Computed values

Task: estimate the PBEsol result for CrFe2Ni5 (I4/mmm) (-3% biaxial strain in the (001) plane) (remark: doubtful).
Answer: computed band gap 0.00 eV

Q: What does HSE06 give for BaHf4O9 (Pmmn)?
A: The computed band gap is 6.09 eV.

Task: estimate the HSEsol result for SrCu2SiS4 (P-42c).
Answer: computed band gap 1.86 eV
Measurements on SrCu2SiS4 (trigonal) find a band gap of 3.04 eV.

Task: estimate the HSE06 result for Cu2SiSe3 (Cc) (+1.5% biaxial strain in the (010) plane).
Answer: computed band gap 1.33 eV

Q: What does r²SCAN give for TiCo3Pt5 (Imm2) (on the lattice of TiCo3Ni5)?
A: The computed band gap is 0.00 eV.

Task: estimate the HSE12s result for In2SSe2 (R3m).
Answer: computed band gap 0.87 eV

Q: What does LDA give for Pt4SiGe (Pmn21)?
A: The computed band gap is 0.00 eV.

Task: estimate the PBEsol+DMFT result for Mo2VSnSe8 (P3m1).
Answer: computed band gap 0.00 eV

Task: estimate the r2SCAN+D3(BJ) result for HfZrTi2S4Se4 (C2/m) (at 2 GPa).
Answer: computed band gap 0.00 eV

Task: estimate the HSE06+D3 result for ZnIn2Se4 (zinc indium selenide) (R3m) (+3% biaxial strain in the (0001) plane, other dimensions held).
Answer: computed band gap 0.66 eV
In the lab, unstrained ZnIn2Se4 (phase not stated) shows a band gap of 1.82 eV (single crystal, photoelectric measurements).

Task: estimate the HSE03 result for Co3Ni2 (P4/mmm) (+2.25% biaxial strain in the (110) plane).
Answer: computed band gap 0.00 eV

Q: What does TPSS give for BeCd5Te6 (P3m1) (+2.4% biaxial strain in the (11-20) plane)?
A: The computed band gap is 0.78 eV.

Task: estimate the HSE06 result for HfRuCl6 (P-31m).
Answer: computed band gap 3.12 eV

Task: estimate the HSEsol result for Sc7P3 (P63mc).
Answer: computed band gap 0.00 eV

Q: What does HISS give for Zr4Mo4SiGe3 (Pm)?
A: The computed band gap is 0.00 eV.

Task: estimate the TASK result for ScO2 (scandium dioxide) (C2/m) (+2.4% biaxial strain in the (001) plane).
Answer: computed band gap 4.47 eV